Calculated properties

[HSE12s] orthorhombic Sr6Y3CdAg5 in Cmmm, close dopant pair: average DOS within approximately ±0.4 eV of the Fermi level = 0.775 states/eV per atom
[DFT (PBEsol)] tetragonal MoPd9Ag2 in P4/mmm, Cd_Ag defect, 1/4 substitution: average DOS within approximately ±0.4 eV of the Fermi level = 0.969 states/eV per atom
[DFT (r2SCAN)] rhombohedral TiNb2AlC3 in R3m, vanadium-on-Nb substitution (6-fold site), 1/8 substitution: average DOS within approximately ±0.4 eV of the Fermi level = 0.430 states/eV per atom
[DFT (r2SCAN)] tetragonal ZrNi2Si2 in P4/nmm: average DOS within approximately ±0.4 eV of the Fermi level = 0.449 states/eV per atom
[r²SCAN+SOC] trigonal Y3PtGa3Sn2 in P31m: average DOS within approximately ±0.4 eV of the Fermi level = 0.443 states/eV per atom
[BEEF-vdW] AuIn2 in Fm-3m, Ag substituting for In, 1 in 16: average DOS within approximately ±0.4 eV of the Fermi level = 0.390 states/eV per atom
[DFT (r2SCAN)] tetragonal LaPtGe3 in I4mm: average DOS within approximately ±0.4 eV of the Fermi level = 0.267 states/eV per atom
[rSCAN] rhombohedral Mn2PdNiSb2 in R3m, vanadium-on-Mn substitution (4-fold site), +2% biaxial strain in the (0001) plane (cubic {111}), 25% V substitution: average DOS within approximately ±0.4 eV of the Fermi level = 0.397 states/eV per atom, near-E_F spin polarization = 63.43 %, total spin magnetic moment of the cell = 14.38 μ_B, largest local magnetic moment (spin contribution) = 4.062 μ_B